First-principles data

crystal & symmetry & method & remark & result \\
\hline
LaNi$_{2}$Cu$_{3}$ & P6/mmm & r²SCAN & - & lightness (L*) 82; CIELAB a* -1; b* (CIELAB color) 4; C* 4 \\
Hf$_{2}$TiAlC & P4/mmm & r²SCAN & - & magnetic moment 0.00 μB per atom \\
BaLa$_{2}$Ni & R3m & r²SCAN & - & magnetic moment 0.05 μB per atom \\
SrCu$_{2}$In$_{5}$ & Immm & r²SCAN & metallic, and in good metals electrons carry most of the heat & B/G ratio 1.86; longitudinal speed of sound 3.73 km s⁻¹; transverse elastic wave velocity v$_{t}$ 2.09 km s⁻¹; average sound velocity 2.32 km s⁻¹; Debye temperature T$_{D}$ 243 K; κ$_{min}$ 0.54 W/(m·K) \\
perovskite TlCrO$_{3}$ & - & r2SCAN+U shifted to the HSE06 gap & - & static refractive index n(0) 2.52; ε$_{∞}$ 6.33; RI at 589 nm 2.77; optical anisotropy Δn in the long-wavelength limit 0.041; Δn at 589 nm 0.052; threshold energy for direct absorption of 1 per micrometer 2.09 eV \\
Ce$_{2}$Rh$_{15}$Si$_{7}$ & Pm$\bar{3}$m & r²SCAN & - & minimum rhodium–silicon bond distance d$_{min}$ 2.33 Å; minimum cerium–rhodium bond distance d$_{min}$ 2.41 Å \\
Cs2HgSiTe4 & I-42m & r2SCAN+rVV10 & - & B/G ratio 2.09; longitudinal speed of sound 2.41 km s⁻¹; transverse elastic wave velocity v$_{t}$ 1.30 km s⁻¹; average sound velocity 1.45 km s⁻¹; Debye temperature T$_{D}$ 129 K; κ$_{min}$ 0.25 W/(m·K) \\
Ti6CuAl5 & Cmmm & r²SCAN & metallic, and in good metals electrons carry most of the heat & B/G ratio 1.57; longitudinal speed of sound 7.15 km s⁻¹; transverse elastic wave velocity v$_{t}$ 4.20 km s⁻¹; average sound velocity 4.66 km s⁻¹; Debye temperature T$_{D}$ 551 K; κ$_{min}$ 1.4 W/(m·K) \\